Computed values

## RbCrTeO6 (P312)
DFT-LDA results
remark: doubtful: the gap is so narrow that the bands may be crossed or inverted
calculated band gap: 0.14 eV

## MoCoSi (F-43m)
DFT (r2SCAN) results
calculated band gap: 0.00 eV

## γ-CuBr (F-43m)
GW (G0W0 from PBE) results
calculated band gap: 1.02 eV
observed: band gap 3.08 eV (γ, cubic, direct, at low temperature)

## In4SrAs2 (R-3m), on the lattice of Li4SrAs2
DFT (PBEsol) results
calculated band gap: 0.00 eV

## FePt2Ga (I4/mmm), +2% uniaxial strain along [001]
PBEsol+SOC results
calculated band gap: 0.00 eV

## SrPd5Ge2 (Immm), +3.6% biaxial strain in the (001) plane, other dimensions held
DFT (PBEsol) results
calculated band gap: 0.00 eV

## Ba2AuO2F (R-3m)
DFT (PBEsol) results
calculated band gap: 2.20 eV

## Sc6TeSe4 (C2/m), on the lattice of Sc6TeS4
HISS results
calculated band gap: 0.00 eV

## UNi2P2 (I4/mmm), +2.25% uniaxial strain along [110]
hybrid DFT (HSE06) results
calculated band gap: 0.00 eV

## Sr2Pt3LiBi4 (P-4m2)
HSEsol results
calculated band gap: 0.00 eV

## Y3Ni4Zn2 (C2/m)
hybrid DFT (HSE06) results
calculated band gap: 0.00 eV

## rhombohedral LaGaO3 (R-3c)
DFT (PBEsol) results
calculated band gap: 3.74 eV
observed: LaGaO3 (orthorhombic perovskite, Pnma): band gap 4.4 eV

## L12 Pd3Sn, -1.5% biaxial strain in the (111) plane
hybrid DFT (HSE06) results
calculated band gap: 0.00 eV

## TiVSn2S8 (P2/m)
r2SCAN+D3(BJ) results
calculated band gap: 0.00 eV

## Al3SiCP2N (Pm)
hybrid DFT (HSE06) results
calculated band gap: 1.28 eV

## LiHfPd2 (Fm-3m)
DFT (r2SCAN) results
calculated band gap: 0.00 eV